Simulation summary

With r²SCAN, we obtain for Ni14RhGe (Amm2) a Fermi-level DOS projected onto Ni 3d orbitals (per eV per Ni atom) of 1.09, a Fermi-level DOS projected onto Rh 4d orbitals (per eV per Rh atom) of 0.65, a Fermi-level DOS projected onto Ge 4s orbitals (per eV per Ge atom) of 0.069 and a Fermi-level DOS projected onto Ge 4p orbitals (per eV per Ge atom) of 0.20.

Calculations on Ta2Nb10InSn3 (Pmmm) with r²SCAN yield a Fermi-level DOS projected onto Ta 5d orbitals (per eV per Ta atom) of 1.30, a Fermi-level DOS projected onto Nb 4d orbitals (per eV per Nb atom) of 1.49, a Fermi-level DOS projected onto In 5s orbitals (per eV per In atom) of 0.032, a Fermi-level DOS projected onto In 5p orbitals (per eV per In atom) of 0.48, a Fermi-level DOS projected onto Sn 5s orbitals (per eV per Sn atom) of 0.037 and a Fermi-level DOS projected onto Sn 5p orbitals (per eV per Sn atom) of 0.33.

With r²SCAN, we obtain for ordered CaIr2Sn0.5Ge1.5 (P-4m2) a Fermi-level DOS projected onto Ca 3d orbitals (per eV per Ca atom) of 0.30, a Fermi-level DOS projected onto Ir 5d orbitals (per eV per Ir atom) of 0.39, a Fermi-level DOS projected onto Sn 5s orbitals (per eV per Sn atom) of 0.047, a Fermi-level DOS projected onto Sn 5p orbitals (per eV per Sn atom) of 0.38, a Fermi-level DOS projected onto Ge 4s orbitals (per eV per Ge atom) of 0.045 and a Fermi-level DOS projected onto Ge 4p orbitals (per eV per Ge atom) of 0.29.

Calculations on BaNi2Sb2 (P21/m) with r²SCAN yield a Fermi-level DOS projected onto Ba 5d orbitals (per eV per Ba atom) of 0.45, a Fermi-level DOS projected onto Ni 3d orbitals (per eV per Ni atom) of 0.80, a Fermi-level DOS projected onto Sb 5s orbitals (per eV per Sb atom) of 0.054 and a Fermi-level DOS projected onto Sb 5p orbitals (per eV per Sb atom) of 0.45.

With r²SCAN, we obtain for LaAuSn (P63mc) a Fermi-level DOS projected onto La 5d orbitals (per eV per La atom) of 0.21, a Fermi-level DOS projected onto La 4f orbitals (per eV per La atom) of 0.021, a Fermi-level DOS projected onto Au 5d orbitals (per eV per Au atom) of 0.016, a Fermi-level DOS projected onto Sn 5s orbitals (per eV per Sn atom) of 0.003 and a Fermi-level DOS projected onto Sn 5p orbitals (per eV per Sn atom) of 0.049.

With r²SCAN, we obtain for La2Zn2In3 (Cmcm) a Fermi-level DOS projected onto La 5d orbitals (per eV per La atom) of 0.56, a Fermi-level DOS projected onto La 4f orbitals (per eV per La atom) of 0.053, a Fermi-level DOS projected onto Zn 3d orbitals (per eV per Zn atom) of 0.005, a Fermi-level DOS projected onto In 5s orbitals (per eV per In atom) of 0.012 and a Fermi-level DOS projected onto In 5p orbitals (per eV per In atom) of 0.21.

Calculations on Sr2SnGeN (P2_1/m) with r2SCAN+rVV10 yield a Fermi-level DOS projected onto Sr 4d orbitals (per eV per Sr atom) of 0.22, a Fermi-level DOS projected onto Sn 5s orbitals (per eV per Sn atom) of 0.011, a Fermi-level DOS projected onto Sn 5p orbitals (per eV per Sn atom) of 0.27, a Fermi-level DOS projected onto Ge 4s orbitals (per eV per Ge atom) of 0.029, a Fermi-level DOS projected onto Ge 4p orbitals (per eV per Ge atom) of 0.25 and a Fermi-level DOS projected onto N 2p orbitals (per eV per N atom) of 0.12.

Calculations on Ni3PtZn4 (Pmmm) with r²SCAN yield a Fermi-level DOS projected onto Ni 3d orbitals (per eV per Ni atom) of 0.34, a Fermi-level DOS projected onto Pt 5d orbitals (per eV per Pt atom) of 0.15 and a Fermi-level DOS projected onto Zn 3d orbitals (per eV per Zn atom) of 0.010.

Calculations on Y3Ni4Cu2 (C2/m) with r²SCAN yield a Fermi-level DOS projected onto Y 4d orbitals (per eV per Y atom) of 0.74, a Fermi-level DOS projected onto Ni 3d orbitals (per eV per Ni atom) of 0.38 and a Fermi-level DOS projected onto Cu 3d orbitals (per eV per Cu atom) of 0.12.

With r²SCAN, we obtain for Nb12Ga3Si (Pmmm) a Fermi-level DOS projected onto Nb 4d orbitals (per eV per Nb atom) of 1.57, a Fermi-level DOS projected onto Ga 4s orbitals (per eV per Ga atom) of 0.044, a Fermi-level DOS projected onto Ga 4p orbitals (per eV per Ga atom) of 0.48 and a Fermi-level DOS projected onto Si 3p orbitals (per eV per Si atom) of 0.38.

Calculations on Sc5Te6 (P-3m1) with r2SCAN+rVV10 yield a Fermi-level DOS projected onto Sc 3d orbitals (per eV per Sc atom) of 0.98, a Fermi-level DOS projected onto Te 5s orbitals (per eV per Te atom) of 0.001 and a Fermi-level DOS projected onto Te 5p orbitals (per eV per Te atom) of 0.053.

With r²SCAN, we obtain for CaY2GaO (P4/mmm) a Fermi-level DOS projected onto Ca 3d orbitals (per eV per Ca atom) of 0.31, a Fermi-level DOS projected onto Y 4d orbitals (per eV per Y atom) of 0.73, a Fermi-level DOS projected onto Ga 4s orbitals (per eV per Ga atom) of 0.001, a Fermi-level DOS projected onto Ga 4p orbitals (per eV per Ga atom) of 0.016 and a Fermi-level DOS projected onto O 2p orbitals (per eV per O atom) of 0.020.